PBEsol on HSE06 geometries predicts that Ag incorporated on the Si sublattice (Ag_Si) in 3C-CSi (F-43m) (3C polytype, charge 0, spin 3/2, about Td symmetry, nucleus: Si with 4 C at 1.89 Å, 5.34 Å from the atom with the most spin, mean of 12 alike) (remark: the isotropic part lacks core polarization) has an isotropic ²⁹Si hyperfine coupling a of 0.44 MHz and an axial ²⁹Si hyperfine coupling b (A∥ = a + 2b) of -0.04 MHz.